* AuAgC4P4 (space group P2/c): hybrid DFT (HSE06) calculated energy gap 1.89 eV
* HfZrV2Se8 (space group P2/m), at 2 GPa: r²SCAN+D3(BJ) net magnetization 0.19 μ_B/atom
* UAg2Si2 (space group I4/mmm): DFT (PBEsol) transverse sound velocity vt of the polycrystalline aggregate 2.430 km s⁻¹, Debye temperature (elastic) 310.6 K
* TaW2B4 (space group Immm): DFT (PBEsol) bulk modulus 346 GPa
* Ba3RhC3N3 (space group P6_3/m), -0.8% uniaxial strain parallel to [11-20]: PET-OMat-S (machine-learned potential) elastic strain energy 0.219 meV/atom, uniaxial normal stress (compression negative) -0.475 GPa
* C7H13Cl2N (space group P2_12_12_1), 0.5 GPa: HSE06+D3(BJ) (remark: doubtful: the cell isn't fully relaxed) calculated lowest direct band-gap energy E_dir 6.548 eV
* K2AlF6 (space group P-3m1), 10 GPa: DFT-LDA average DOS within approximately ±0.2 eV of the Fermi level 1.270 states/eV per atom
* Rh5Mn (space group P4/mmm): SevenNet-0 (machine-learned potential) (remark: doubtful: it relaxed to a cell whose proportions differ from the given one's by over 8%) formation energy per atom 0.01 eV per atom
* Ca2Pt2Zn (space group Immm): DFT (PBEsol) Debye temperature (elastic) 254.0 K
* ThPb (space group I4_1/amd): hybrid DFT (HSE06) (remark: doubtful: it includes the strain energy of another functional's geometry) formation energy per atom -0.39 eV per atom
* Ta3N5 (space group Cmcm), +3% uniaxial strain along [100]: DFT (r2SCAN) d_max from N to its first coordination shell 2.259 Å, average transverse strain -1.006 %
* WMoRe2Te8 (space group Imm2): rev-vdW-DF2 (remark: doubtful: the average over energy may be far from the value at the Fermi level itself, and can even change the other way) average DOS within approximately ±0.4 eV of the Fermi level 0.596 states/eV per atom